Simulation summary

V9Mo4 [#166] was studied in DFT (PBEsol) (remark: without LO-TO splitting), where its top zone-centre optical mode equals 403 cm⁻¹.
Within DFT (PBEsol), Ge2STe [#160] (+1.5% biaxial strain in the (0001) plane, other dimensions held) (remark: without LO-TO splitting) is found to have a top zone-centre optical mode of 202 cm⁻¹.
Pt4SSe6Te [#156] was studied in rVV10 (remark: without LO-TO splitting), where its top zone-centre optical mode equals 280 cm⁻¹.
Within PET-OMat-S (machine-learned potential), In5NAs3Sb [#160] (remark: without LO-TO splitting) is found to have a top zone-centre optical mode of 471 cm⁻¹.
Within DFT (r2SCAN), KAg2AsO4 [#23] (remark: without LO-TO splitting) is found to have a top zone-centre optical mode of 776 cm⁻¹.
Within MACE-MPA-0 (machine-learned potential), MoNi9Bi2 [#123] (remark: without LO-TO splitting) is found to have a top zone-centre optical mode of 214 cm⁻¹.
Within DFT (PBEsol), Co2NiIrAl4 [#25] (remark: without LO-TO splitting) is found to have a top zone-centre optical mode of 404 cm⁻¹.
MgMoN2 [P63/mmc] (-1.5% biaxial strain in the (0001) plane) was studied in DFT (PBEsol) (remark: without LO-TO splitting), where its top zone-centre optical mode equals 802 cm⁻¹.
Within DFT (r2SCAN), CmPt2 [Fd-3m] (at 6 GPa) (remark: without LO-TO splitting) is found to have a top zone-centre optical mode of 236 cm⁻¹.
Ni8AuPdSn2 [#156] was studied in MACE-MPA-0 (machine-learned potential) (remark: without LO-TO splitting), where its top zone-centre optical mode equals 214 cm⁻¹.
Ba2Cu2CoO2Se2 [I4/mmm] was studied in SevenNet-l3i5 (machine-learned potential) (remark: without LO-TO splitting), where its top zone-centre optical mode equals 306 cm⁻¹.
Within PET-OMat-S+D3(BJ) (machine-learned potential), C10H2Cl2O2S2 [#14] (at 6 GPa) (remark: without LO-TO splitting) is found to have a top zone-centre optical mode of 3242 cm⁻¹.